DFT (r2SCAN) run on In3Au2Co2Sb3 [P3m1, trigonal] finished: DOS within ~0.2 eV of EF = 0.523 states/eV per atom, modulus of rigidity (Hill average) = 26.10 GPa, Young's modulus E in the Hill approximation = 71.35 GPa, elastic stiffness constant C11 = 129.0 GPa, elastic stiffness constant C12 = 80.56 GPa, elastic stiffness constant C13 = 67.61 GPa
hybrid DFT (HSE06) run on La2Al2Pb3Ge [P3m1, trigonal], +0.8% strain applied along the [11-20] axis finished: calculated E_gap = 0.00 eV